Simulation summary

LDA run on Fe5GaP (P4/mmm), Fe-site Mn (MnFe) (12-fold site), substitution level 1/20 finished: electronic DOS in a window of about ±0.4 eV centered on the Fermi energy = 0.981 states/eV per atom, spin polarisation in the vicinity of the Fermi level = -55.30 %, cell spin magnetic moment = 40.2 μ_B, maximum local spin moment = 2.567 μ_B
sX-LDA run on ZrB12 (Fm-3m) finished: electronic DOS in a window of about ±0.4 eV centered on the Fermi energy = 0.088 states/eV per atom
PBEsol run on Sc3In7 (P-1), Sc-site Nb (NbSc) (next to 10 In and 2 Sc), substitution level 1/9 finished: electronic DOS in a window of about ±0.4 eV centered on the Fermi energy = 0.489 states/eV per atom
MS0 run on ZrTiCSe (P63mc), neutral Ti interstitial (Ti_i), simulation box of 32 atoms finished: electronic DOS in a window of about ±0.4 eV centered on the Fermi energy = 0.352 states/eV per atom
r2SCAN run on Zr8N2O3 (C2/m) finished: electronic DOS in a window of about ±0.4 eV centered on the Fermi energy = 0.403 states/eV per atom
r2SCAN+SOC run on BaMg2Ag4Zn (R-3m), Ag-site Au (AuAg) (13-fold site), substitution level 1/16 finished: electronic DOS in a window of about ±0.4 eV centered on the Fermi energy = 0.407 states/eV per atom
LDA run on YNb2Al4 (I4/mmm), neutral Al-on-Nb antisite defect (AlNb), simulation box of 28 atoms (remark: doubtful: the average over energy may be far from the value at the Fermi level itself, and can even change the other way) finished: electronic DOS in a window of about ±0.4 eV centered on the Fermi energy = 0.612 states/eV per atom
HSE06 run on WMoIr3Co3 (P-6m2), neutral vacant Ir site (VIr), simulation box of 24 atoms finished: electronic DOS in a window of about ±0.4 eV centered on the Fermi energy = 0.408 states/eV per atom, spin polarisation in the vicinity of the Fermi level = 6.36 %, maximum local spin moment = 1.962 μ_B
HSE12s run on h-W2N3 finished: electronic DOS in a window of about ±0.4 eV centered on the Fermi energy = 0.274 states/eV per atom
MVS run on La4Pt (I4/m), neutral La interstitial (La_i), simulation box of 25 atoms finished: electronic DOS in a window of about ±0.4 eV centered on the Fermi energy = 1.138 states/eV per atom
PBEsol run on Ca2Ir2GeSi (P4mm), neutral vacant Ir site (VIr), simulation box of 24 atoms finished: electronic DOS in a window of about ±0.4 eV centered on the Fermi energy = 0.514 states/eV per atom
HSE06 run on Fe5Ni3Ir3Ga (C2) finished: electronic DOS in a window of about ±0.4 eV centered on the Fermi energy = 0.396 states/eV per atom, spin polarisation in the vicinity of the Fermi level = -27.74 %, maximum local spin moment = 3.367 μ_B
LDA run on TiCuAl6 (Cmmm), neutral C at an interstitial site (C_i), simulation box of 32 atoms finished: electronic DOS in a window of about ±0.4 eV centered on the Fermi energy = 0.423 states/eV per atom
r2SCAN+SOC run on HfNi2Si2 (I4/mmm), Bi substituting for Ni, 25% Bi finished: electronic DOS in a window of about ±0.4 eV centered on the Fermi energy = 0.434 states/eV per atom
PBEsol run on ScZrRuIr (Imm2) finished: electronic DOS in a window of about ±0.4 eV centered on the Fermi energy = 0.354 states/eV per atom, VRH shear modulus G = 84.25 GPa, Hill-averaged Young's modulus = 220.4 GPa, Poisson's ratio (Hill) = 0.308, isotropic aggregate VP = 5.312 km/s, shear sound speed (polycrystalline) = 2.799 km/s
r2SCAN run on YbCu4Cd (F-43m), neutral H at an interstitial site (H_i), simulation box of 24 atoms (remark: doubtful: the average over energy may be far from the value at the Fermi level itself, and can even change the other way) finished: electronic DOS in a window of about ±0.4 eV centered on the Fermi energy = 1.884 states/eV per atom
HSE06 run on Ba3Bi4O12 (Im-3), neutral O vacancy, 38-atom cell finished: electronic DOS in a window of about ±0.4 eV centered on the Fermi energy = 0.063 states/eV per atom
optB86b-vdW run on Hf8Si (I4/mmm), Hf-site Zr (ZrHf) (next to 10 Hf and 2 Si), substitution level 1/24 finished: electronic DOS in a window of about ±0.4 eV centered on the Fermi energy = 1.020 states/eV per atom
PBEsol run on L21 ZrRu2Sn, neutral Ru-on-Sn antisite defect (RuSn), simulation box of 32 atoms (remark: doubtful: the average over energy may be far from the value at the Fermi level itself, and can even change the other way) finished: electronic DOS in a window of about ±0.4 eV centered on the Fermi energy = 0.410 states/eV per atom
WC run on SrRh2B2 (Fddd), B-site O (OB), substitution level 1/12 finished: electronic DOS in a window of about ±0.4 eV centered on the Fermi energy = 0.291 states/eV per atom
r2SCAN run on La2VPt3Si4 (P-4m2), neutral Si-on-Pt antisite (5-fold site), 30-atom cell finished: electronic DOS in a window of about ±0.4 eV centered on the Fermi energy = 0.408 states/eV per atom, spin polarisation in the vicinity of the Fermi level = 17.35 %, cell spin magnetic moment = 6.289 μ_B, maximum local spin moment = 2.019 μ_B
LDA run on YTe2 (C2/m) finished: electronic DOS in a window of about ±0.4 eV centered on the Fermi energy = 0.420 states/eV per atom
PBEsol run on Ti3Ni4 (R-3), Ti-site Cr (CrTi), substitution level 1/12 finished: electronic DOS in a window of about ±0.4 eV centered on the Fermi energy = 0.873 states/eV per atom, spin polarisation in the vicinity of the Fermi level = 1.11 %, cell spin magnetic moment = 2.455 μ_B, maximum local spin moment = 2.069 μ_B
HISS run on Mg2Ta2Ir3 (R-3m), Ru substituting for Ir (11-fold site), 1 in 12 finished: electronic DOS in a window of about ±0.4 eV centered on the Fermi energy = 0.278 states/eV per atom
SG4 run on Zn2ScAs2 (P-3m1) finished: electronic DOS in a window of about ±0.4 eV centered on the Fermi energy = 0.423 states/eV per atom
PBEsol run on Ba4As (I4/m), Ba-site Eu (EuBa), substitution level 1/20 finished: electronic DOS in a window of about ±0.4 eV centered on the Fermi energy = 1.205 states/eV per atom, spin polarisation in the vicinity of the Fermi level = 11.76 %, cell spin magnetic moment = 7.493 μ_B, maximum local spin moment = 6.916 μ_B
PBEsol run on Au3Ag9Sn4 (P3m1), Pd substituting for Ag (site 4 of 9), 11.1% Pd finished: electronic DOS in a window of about ±0.4 eV centered on the Fermi energy = 0.345 states/eV per atom
r2SCAN+SOC run on HfTiSe3Te (P3m1) (remark: doubtful) finished: electronic DOS in a window of about ±0.4 eV centered on the Fermi energy = 0.356 states/eV per atom
HSE06 run on IrPd5 (P-6m2), Pd-site Zn (ZnPd) (site 2 of 3), substitution level 1/45 finished: electronic DOS in a window of about ±0.4 eV centered on the Fermi energy = 1.207 states/eV per atom
PBEsol run on beta-Po finished: electronic DOS in a window of about ±0.4 eV centered on the Fermi energy = 0.609 states/eV per atom
MS-B86bl run on TiMo2TaSi4 (Pmm2), neutral Mo-on-Ti antisite defect (MoTi), simulation box of 32 atoms finished: electronic DOS in a window of about ±0.4 eV centered on the Fermi energy = 0.491 states/eV per atom
r2SCAN run on V6MnCo (P4/mmm), neutral H at an interstitial site (H_i), simulation box of 32 atoms finished: electronic DOS in a window of about ±0.4 eV centered on the Fermi energy = 0.804 states/eV per atom